{"compound": "B hopping along Si¹⁺-Si²⁺-O at a Si(110)/SiO2 interface, model A (entry 52: Si-Si 2.31 Å, Si-O-Si 146°) at -1.2% strain", "method": "HSE06", "migration energy [eV]": 1.30}
{"compound": "S migration along the Si³⁺–O–Si⁴⁺ bridge at the Si(110)/SiO2 interface (model B, across site 26, ∠Si–O–Si = 138°)", "method": "HSE06", "migration energy [eV]": 0.23}
{"compound": "silicon migration pathway O–Si(IV)–O at the interface between (111) silicon and SiO2 (model A, around site 16, 139° and 152° Si–O–Si angles)", "method": "r2SCAN (VASP, relaxed, arrangements: 3, mesh: 4, test path: True)", "migration energy [eV]": 2.46}